dimolybdenum carbide (Mo2C) (Pnnm), (010) facet, slab thickness = 13.0 Å by HISS+SOC => density of electronic states g(E) within roughly 0.2 eV on either side of the Fermi level 0.450 states/eV per atom
BaIrNiZn (R3m), (11-20) facet, slab thickness = 4.3 Å by r²SCAN+rVV10 => density of electronic states g(E) within roughly 0.2 eV on either side of the Fermi level 0.653 states/eV per atom
Hf2Se (P63/mmc), (10-10) surface, 11.8 Å film by optB86b-vdW => density of electronic states g(E) within roughly 0.2 eV on either side of the Fermi level 0.753 states/eV per atom
Ca4YIn5 (P4/mmm), (110) surface, 8.0 Å film by DFT-LDA (remark: doubtful) => density of electronic states g(E) within roughly 0.2 eV on either side of the Fermi level 0.800 states/eV per atom
IrZn8 (I4/mmm), (100) facet, slab thickness = 16.3 Å by HSE06 hybrid DFT => density of electronic states g(E) within roughly 0.2 eV on either side of the Fermi level 0.272 states/eV per atom
Ag4Al3 (C2/m), (100) facet, slab thickness = 11.0 Å by HSE12s (remark: doubtful) => density of electronic states g(E) within roughly 0.2 eV on either side of the Fermi level 0.378 states/eV per atom
Fe2Ni5 (R-3m), (11-20) facet, slab thickness = 6.1 Å by r2SCAN meta-GGA => density of electronic states g(E) within roughly 0.2 eV on either side of the Fermi level 0.950 states/eV per atom, degree of spin polarisation around EF -67.02 %, highest spin moment of any atom 3.248 μB
AlFeMnV (F-43m), (110) facet, slab thickness = 4.0 Å by vdW-DF2 (remark: doubtful) => density of electronic states g(E) within roughly 0.2 eV on either side of the Fermi level 0.865 states/eV per atom, degree of spin polarisation around EF -34.62 %, highest spin moment of any atom 2.810 μB
ScTeSe4 (C2/m), sheet, 2 layers by DFT-LDA => density of electronic states g(E) within roughly 0.2 eV on either side of the Fermi level 0.576 states/eV per atom
Ag2GaGeSr (I4mm), (100) facet, slab thickness = 4.5 Å by HSE06 hybrid DFT => density of electronic states g(E) within roughly 0.2 eV on either side of the Fermi level 0.389 states/eV per atom
AuGeLa2, (110)-oriented film, thickness ≈ 10 Å, indices referred to the ordered cell, Lu substituted for the outermost La by DFT (PBEsol) => density of electronic states g(E) within roughly 0.2 eV on either side of the Fermi level 0.910 states/eV per atom
CTeY3 (Cmcm) by r2SCAN meta-GGA => density of electronic states g(E) within roughly 0.2 eV on either side of the Fermi level 0.669 states/eV per atom
L12 GeNi3 by r2SCAN meta-GGA => density of electronic states g(E) within roughly 0.2 eV on either side of the Fermi level 0.583 states/eV per atom, Fermi-surface average of vF 1.507 10⁵ m/s
Ag2AsBaBi (P4/nmm), (100) facet, slab thickness = 9.4 Å by HSEsol => density of electronic states g(E) within roughly 0.2 eV on either side of the Fermi level 0.265 states/eV per atom
In4PtSr (Cmcm), (110) facet, slab thickness = 13.2 Å by WC => density of electronic states g(E) within roughly 0.2 eV on either side of the Fermi level 0.430 states/eV per atom
Rb3O4F (I4/mmm), (100) surface, 6.1 Å film by r2SCAN meta-GGA => density of electronic states g(E) within roughly 0.2 eV on either side of the Fermi level 1.708 states/eV per atom
AsBNb2 (P6_3/mmc) by r2SCAN meta-GGA => density of electronic states g(E) within roughly 0.2 eV on either side of the Fermi level 0.290 states/eV per atom
GeV5 (Cmmm), (010) facet, slab thickness = 6.1 Å by HSE06 hybrid DFT => density of electronic states g(E) within roughly 0.2 eV on either side of the Fermi level 1.073 states/eV per atom
Ba3CaSr2 (Cmmm) by r²SCAN+SOC => density of electronic states g(E) within roughly 0.2 eV on either side of the Fermi level 1.375 states/eV per atom
GeRhTi (P6_3/mmc), (10-10) facet, slab thickness = 11.2 Å by vdW-DF3-opt1 => density of electronic states g(E) within roughly 0.2 eV on either side of the Fermi level 0.789 states/eV per atom
MgY2 (Cmcm) by r²SCAN+D3(BJ)-ATM => density of electronic states g(E) within roughly 0.2 eV on either side of the Fermi level 1.044 states/eV per atom
CrPd8 (I4/mmm) by r2SCAN meta-GGA (remark: not the ground state) => density of electronic states g(E) within roughly 0.2 eV on either side of the Fermi level 1.468 states/eV per atom, degree of spin polarisation around EF 45.70 %, highest spin moment of any atom 3.326 μB
Y4PdCu2Zn (R-3m), (11-20) surface, 4.9 Å film by r2SCAN meta-GGA => density of electronic states g(E) within roughly 0.2 eV on either side of the Fermi level 0.962 states/eV per atom
HfPd5In4 (P4/mmm), (101) surface, 9.7 Å film by vdW-DF3-opt1 => density of electronic states g(E) within roughly 0.2 eV on either side of the Fermi level 0.528 states/eV per atom